Computed values

Task: estimate the r²SCAN on HSE06 geometries result for N on O's site in wurtzite ZnO (space group P63mc) (charge +2, spin 1/2, about Cs symmetry, nucleus: Zn with 4 O at 1.97 to 1.99 Å, 5.01 Å from the atom with the most spin, mean of 2 alike) (remark: this charge is never the stable one; the isotropic part lacks core polarization).
Answer: isotropic hyperfine coupling constant of ⁶⁷Zn 1.40 MHz and ⁶⁷Zn dipolar hyperfine coupling T (A∥ = a_iso + 2T) 0.25 MHz

Task: estimate the r²SCAN on HSE06 geometries result for lithium substituting for zinc in monoclinic InGaZnO4 (space group No. 10) (Ga and Zn ordered in rows, charge 0, spin 1/2, about C1 symmetry, nucleus: Zn with 4 O at 1.97 to 2.03 Å, 2.03 Å from the atom with the most spin) (remark: the isotropic part lacks core polarization).
Answer: isotropic hyperfine coupling constant of ⁶⁷Zn -15.0 MHz and ⁶⁷Zn dipolar hyperfine coupling T (A∥ = a_iso + 2T) -1.29 MHz